Calculated properties

- bare Co(0001) surface, reaction Mo(PhEt)2 → C16H19Mo* + H* (by C-H scission; Mo(PhEt)2 = bis(ethylbenzene)molybdenum), lateral cell area 1.47 nm², under 10 Pa of gas: transition-state theory on optB88-vdW//r²SCAN+rVV10 (remark: r2SCAN+rVV10 missed its lab check on sticking probabilities; a higher saddle may lie on the way; a lower path may exist; the adsorbed molecule has a nearly broken bond; with estimated vibrations) Arrhenius activation energy of the reaction from the adsorbed state (250 °C) 0.48 eV, log10 of the rate constant of the reaction from the adsorbed state in s⁻¹ (250 °C) 7.6
- monoclinic HfO2(-111) hydroxylated to 2.3 OH/nm² at terminal sites and 2.3 OH/nm² at bridging sites, reaction [C6H6N]* + HfCl4 → Cl* + [C6H6N]HfCl3 at a full inhibitor layer of aniline (bound by aniline + OH* → C6H6N* + H2O; 4.6 per nm²), lateral cell area 1.31 nm², under 10 Pa of gas: transition-state theory on optB88-vdW//r²SCAN+rVV10 (remark: not checked against measurements; a higher saddle may lie on the way; an unconfirmed saddle; with estimated vibrations) log10 of the net rate per site in s⁻¹, ignoring competing reactions (150 °C) -32.5, log10 of the net rate per site in s⁻¹, ignoring competing reactions (250 °C) -26.6, log10 of the net rate per site in s⁻¹, ignoring competing reactions (350 °C) -22.5
- bare W(110), reaction [C4H9S]* + MoO2(acac)2 → acac* + [C4H9S]MoO2(acac) (MoO2(acac)2 = bis(acetylacetonato)dioxomolybdenum) at a full inhibitor layer of butanethiol (bound by BuSH → C4H9S* + ½ H2; 6.1 per nm²), less one molecule per cell,, 1.48 nm² cell, gas at 10 Pa: transition-state theory on rev-vdW-DF2//r²SCAN+rVV10 (remark: not checked against measurements; from a constrained structure, not a true saddle; its electronic state is in doubt; the reference layer relaxed to a lower form; with estimated vibrations) log10 of the rate constant of the reaction from the adsorbed state in s⁻¹ (250 °C) -29.3
- bare TiN(100) slab, reaction [CH3O3S]* + Ru(tmm)(CO)3 → [CH3O3S]Ru(tmm)(CO)2* + CO (Ru(tmm)(CO)3 = tricarbonyl(trimethylenemethane)ruthenium) at a full inhibitor layer of methanesulfonic acid (bound by MeSO3H → CH3SO3* + ½ H2; 5.6 per nm²), supercell area of 1.78 nm²: r²SCAN+rVV10 reacting Ru-O distance at the transition state 3.14 Å, reacting Ru-C distance at the transition state 3.06 Å
- (NH2 + H)/Si(100)-(2×1) (1 NH2 and 1 H per dimer, all NH2 on the same side of the row), tricarbonyl(trimethylenemethane)ruthenium adsorbed on a full inhibitor layer of butanethiol (bound by BuSH + NH2* → C4H9S* + NH3; 3.4 per nm²), less one molecule per cell,, lateral cell area 1.18 nm², under 10 Pa of gas: transition-state theory on rev-vdW-DF2//r²SCAN+rVV10 (remark: not checked against measurements; with estimated vibrations) log10 of the equilibrium fractional coverage by the intact molecule, ignoring reactions (250 °C) -9.2
- bare Ru(0001) surface, H2O adsorbed on a full inhibitor layer of butanoic acid (bound by nPrCOOH → C4H7O2* + ½ H2; 6.3 per nm²), lateral cell area 1.57 nm², under 10 Pa of gas: transition-state theory on optB88-vdW//r²SCAN+rVV10 (remark: r2SCAN+rVV10 missed its lab check on layers' densities and losses; includes a rearrangement of the surface) log10 of the equilibrium fractional coverage by the intact molecule, ignoring reactions (250 °C) -5.8
- H-passivated Si(100)-2×1 surface (one H per dimer atom) relative to amorphous SiO2 with 4.1 OH groups per nm², initial uptake of bis(acetylacetonato)dicarbonylruthenium with no inhibitor, gas-phase precursor at a pressure of 10 Pa: transition-state theory on ωB97M-V//r²SCAN+rVV10 (no better than guessing on published processes) (remark: r2SCAN+rVV10 missed its lab check on sticking probabilities; first steps on ideal surfaces, not a film's selectivity; one patch of a glass that a learned potential made; the slab has a lower form; this approach missed its lab check on selectivity; uptake on H-terminated Si may be too low; uptake on SiO2 is rough) log10 of the uptake rate on H-terminated Si over that on SiO2 (250 °C) -3.2, log10 of the uptake rate on H-terminated Si over that on SiO2 (350 °C) -2.9
- a-Si3N4 with 4.3 NH2/nm² and 4.3 NH/nm², reaction N-H* + Ir(acac)3 → N-Ir(acac)2* + Hacac (Ir(acac)3 = tris(acetylacetonato)iridium), supercell area of 2.33 nm²: rev-vdW-DF2//r²SCAN+rVV10 (remark: r2SCAN+rVV10 missed its lab check on barriers; its edge-sharing tetrahedra may be unusually reactive; one patch of a glass that a learned potential made; the slab has a lower form) activation barrier (from the adsorbed state) 1.71 eV, transition-state energy (relative to the separated reactants) 0.82 eV
- methylated amorphous SiO2 (a model of SiOCH), with 2.8 Si-CH3 and 1.4 OH per nm², tris(tert-butoxy)(hydroxy)silane adsorbed on a full inhibitor layer of (dimethylamino)trimethylsilane (bound by SiMe3(NMe2) + H* → SiC3H9* + C2H7N; 0.7 per nm²), 1.45 nm² cell: transition-state theory on ωB97M-V//r²SCAN+rVV10 (remark: not checked against measurements; one patch of a glass that a learned potential made; the slab may have a lower form; with estimated vibrations) Arrhenius activation energy of molecular desorption (250 °C) 0.92 eV, log10 of the rate constant of molecular desorption in s⁻¹ (150 °C) 8.7, log10 of the rate constant of molecular desorption in s⁻¹ (250 °C) 10.8, log10 of the rate constant of molecular desorption in s⁻¹ (350 °C) 12.2
- amorphous WO3 with 4.1 OH per nm² (a model of tungsten's native oxide), carrying the product of MoO2(acac)2 → MoO2(acac)* + acac*, reaction MoO2(acac)* + H2 → (MoO2(acac)·H2)* (with its H-H bond parted), 1.46 nm² cell, gas at 10 Pa: transition-state theory on optB88-vdW//r²SCAN+rVV10 (remark: not checked against measurements; a spin crossing wasn't calculated; one patch of a glass that a learned potential made; the path was followed in a higher electronic state; the precursor's own reaction is doubtful; with estimated vibrations) log10 of the rate constant of the reaction from the adsorbed state in s⁻¹ (250 °C) -5.8
- bare Cu(100) surface, bis(ethylcyclopentadienyl)ruthenium adsorbed on a full inhibitor layer of (dimethylamino)trimethylsilane (bound by SiMe3(NMe2) → SiC5H14N* + ½ H2; 2.0 per nm²), less one molecule per cell,, supercell area of 1.01 nm²: r²SCAN+rVV10 (remark: crowded by its periodic images) shortest distance from the molecule's C to the surface's Cu 2.62 Å, height of the precursor's Ru above the undisturbed layer's top heavy atom -0.1 Å, net Bader charge of the adsorbed molecule -0.06 e
- hydroxylated monoclinic ZrO2(-111), with 4.5 bridging OH per nm², reaction Zr(NMe2)4 → Zr(NMe2)3* + NMe2* (Zr(NMe2)4 = tetrakis(dimethylamido)zirconium) at a full inhibitor layer of acetylacetone (enol) (bound by Hacac + OH* → C5H7O2* + H2O; 3.0 per nm²), 1.33 nm² cell, gas at 10 Pa: transition-state theory on r²SCAN+rVV10 (remark: not checked against measurements; from a constrained structure, not a true saddle; the final products' energy is unknown; with estimated vibrations) log10 of the net rate per site in s⁻¹, ignoring competing reactions (150 °C) -44.7, log10 of the net rate per site in s⁻¹, ignoring competing reactions (250 °C) -37.8, log10 of the net rate per site in s⁻¹, ignoring competing reactions (350 °C) -33.0
- bare Pt(111) surface, MoO2Cl2 adsorbed on a full inhibitor layer of butanal (bound by butanal → C4H7O* + ½ H2; 5.4 per nm²), less one molecule per cell,, lateral cell area 1.67 nm², under 10 Pa of gas: transition-state theory on rev-vdW-DF2//r²SCAN+rVV10 (remark: not checked against measurements; it binds more strongly between the inhibitors; rates may be too high at low temperature; the reference layer relaxed to a lower form; with estimated vibrations) log10 of the equilibrium fractional coverage by the intact molecule, ignoring reactions (400 °C) -11.5